DFT results

Ba$_{5}$Bi$_{2}$OTe in P4/mmm | HSE06 | bulk modulus 32 GPa
uranium trisilicide in Pm$\bar{3}$m | CHGNet 0.3.0 (machine-learned potential) | bulk modulus 164 GPa
Co$_{2}$Cu$_{4}$Al in R3m | PET-OMat-S (machine-learned potential) | bulk modulus 142 GPa
AgCu$_{8}$ in I4/mmm | PET-OMat-S (machine-learned potential) | bulk modulus 134 GPa
Au$_{3}$AgIn$_{3}$Sn$_{2}$ in C222$_{1}$ | SevenNet-0 (machine-learned potential) | bulk modulus 54 GPa
KLiTlP in R3m | PBEsol | bulk modulus 23 GPa
ScB$_{2}$C in Pmma | PET-OMat-S (machine-learned potential) | bulk modulus 171 GPa
PdIn$_{4}$ in I4$_{1}$/a | PET-OMat-S (machine-learned potential) | bulk modulus 45 GPa
NaSbSe$_{2}$ in C2/c, on the lattice of NaSbS2 | MACE-MPA-0 (machine-learned potential) | bulk modulus 33 GPa
CoGaAl$_{2}$ in Cmcm | HSE06 | bulk modulus 116 GPa
Sr$_{4}$Cu$_{6}$AlGa in Fmm2 | PET-OMAD-S (machine-learned potential) | bulk modulus 48 GPa
Zr$_{6}$RuSi$_{2}$ in P$\bar{6}$2m | PBEsol | bulk modulus 133 GPa
NbTi$_{2}$O$_{6}$ in P312 | SevenNet-l3i5 (machine-learned potential) | bulk modulus 192 GPa
copper chromium disulfide in P6$_{3}$/mmc | MACE-MPA-0 (machine-learned potential) | bulk modulus 76 GPa
Sc$_{2}$Re$_{2}$BC$_{2}$ in P1 | SevenNet-0 (machine-learned potential) | bulk modulus 161 GPa
NaBaCoH6 in F-43m | PBEsol | bulk modulus 37 GPa